LDA on r2SCAN+rVV10 geometries gives an isolated slab with 5 metal-atom layers built from bulk ferroelectric Pca21 HfO2 in the (111) orientation (polar axis [001], coverage of 2 H2O per 45 Å² on each face, with 1 H⁺ per 45 Å² shifted from the positive face to the negative face) (remark: not checked against measurements; sensitive to the arrangement of H) a difference in vacuum energy level, positively poled face minus negatively poled face of -0.33 eV.

PBEsol on r2SCAN+rVV10 geometries gives a free-standing (111) film of 4 cation layers cut from polar orthorhombic (Pca21) Hf0.5Zr0.5O2 (polar axis c, Hf and Zr in alternate planes, with 4 H2O taken up on each face and 1 × (H⁺ taken off on the positive face and H⁺ added on the negative face) per 45 Å² cell) (remark: not checked against measurements; some molecules are loosely bound and turn easily; sensitive to the arrangement of H) a difference in vacuum energy level, positively poled face minus negatively poled face of 0.58 eV.